Computed values

At the RPBE on r²SCAN+rVV10 geometries level, the Ir(111)/Pca2_1-Hf0.5Zr0.5O2(111)/Ir(111) junction in short circuit (6 cation planes thick, ordered alloy, fcc Ir strained to fit the film, abrupt single-domain model, polarization counted from cubic fluorite, polarized from bottom to top, with one O vacancy just under cation plane 3 from the bottom (by its place in the cubic fluorite), on a site that is threefold in the bulk, one per 45 Å², neutral cell) (remark: not checked against measurements; includes a local reversal of the film's polarization) shows an uncorrected energy cost of creating a vacancy, taking O2 at 0 K as the reference state of 4.59 eV.